Calculated properties

An O atom (neighbours In at 2.20 Å (which has 5 O), In at 2.21 Å (5 O), In at 2.30 Å (5 O), In at 2.37 Å (5 O); 2.26 Å from the defect) at an O vacancy holding one H (charge +1; as H on metal; the missing O was bonded to 4 In; nearest metals In at 1.9 Å, In at 2.3 Å, In at 2.3 Å, In at 2.4 Å and In at 3.8 Å) in amorphous In-Ga-Zn-O (In:Ga:Zn = 5:1:6) was studied in r2SCAN meta-GGA (remark: such values missed their lab check; a learned potential made the glass), where its oxygen-17 quadrupolar coupling C_Q equals 2.21 MHz and its quadrupolar asymmetry parameter η$_Q$ equals 0.59.
An O atom (neighbours Ga at 1.84 Å (which has 5 O), In at 2.07 Å (4 O), In at 2.15 Å (6 O); 3.86 Å from the defect) at interstitial H (charge -1; as H on metal; nearest metals Zn at 1.7 Å, In at 1.9 Å, In at 2.8 Å, Zn at 3.0 Å and Zn at 3.2 Å) in amorphous In-Ga-Zn-O (In:Ga:Zn = 3:1:2) was studied in r2SCAN meta-GGA (remark: such values missed their lab check; a learned potential made the glass; usually not the lowest form at this charge; includes a lasting rearrangement of the glass), where its oxygen-17 quadrupolar coupling C_Q equals 4.85 MHz and its quadrupolar asymmetry parameter η$_Q$ equals 0.30.
An O atom (bonded to 1 In and 2 Ga; 2.50 Å from the defect) at an O vacancy holding one H (charge -1; as H on metal; the missing O was bonded to 1 In, 2 Ga and 1 Zn; nearest metals Ga at 1.9 Å, Ga at 2.2 Å, In at 2.3 Å, Ga at 2.9 Å and Zn at 3.0 Å) in a-InGaZnO$_4$ (low density, 4.75 g/cc) was studied in LAK on r2SCAN geometries (remark: such values missed their lab check; a learned potential made the glass; metals trap two of the electrons, and in HSE06 such forms are almost never as stable as charge +1), where its oxygen-17 quadrupolar coupling C_Q equals 4.99 MHz.
Within r2SCAN meta-GGA, an O atom (bonded to 2 Ga and 1 Zn; 2.90 Å from the defect) at an O vacancy (charge +2; the missing O was bonded to 3 Ga; nearest metals Ga at 2.3 Å, Ga at 2.3 Å, Ga at 2.6 Å, Ga at 2.8 Å and Ga at 3.5 Å) in Ga-Zn-O in the amorphous phase (Ga:Zn at. ratio 5:1) (remark: such values missed their lab check; a learned potential made the glass) is found to have an oxygen-17 quadrupolar coupling C_Q of -3.67 MHz and a quadrupolar asymmetry parameter η$_Q$ of 0.74.
Within r2SCAN meta-GGA, an O atom (bonded to 2 In and 1 Ga; 3.81 Å from the defect) at an O vacancy holding one H (charge +1; as H on metal; the missing O was bonded to 3 In; nearest metals In at 1.9 Å, In at 2.2 Å, In at 2.8 Å, In at 3.3 Å and In at 3.6 Å) in amorphous In-Ga-Zn-O (In:Ga:Zn = 10:1:1) (remark: such values missed their lab check; a learned potential made the glass) is found to have an oxygen-17 quadrupolar coupling C_Q of 4.88 MHz and a quadrupolar asymmetry parameter η$_Q$ of 0.39.
Within HSE06 on r2SCAN geometries, an O atom (bonded to 3 In at 2.01 to 2.10 Å) in In$_2$O$_3$ (amorphous) (defect-free, quenched sample 1) (remark: such values missed their lab check; a learned potential made the glass) is found to have an oxygen-17 quadrupolar coupling C_Q of 6.66 MHz.
An O atom (bonded to 4 Zn at 1.87 to 2.26 Å) in In-Zn-O in the amorphous phase (In:Zn at. ratio 1:3) (defect-free, quenched sample 3) was studied in HSE06 on r2SCAN geometries (remark: such values missed their lab check; a learned potential made the glass), where its oxygen-17 quadrupolar coupling C_Q equals 1.83 MHz.
Within r2SCAN with semicore states, an O atom (bonded to 1 In, 1 Ga and 2 Zn at 1.87 to 2.41 Å) in amorphous In-Ga-Zn oxide (In:Ga:Zn = 1:1:4) (defect-free, quenched sample 2) (remark: such values missed their lab check; a learned potential made the glass) is found to have an oxygen-17 quadrupolar coupling C_Q of 3.87 MHz.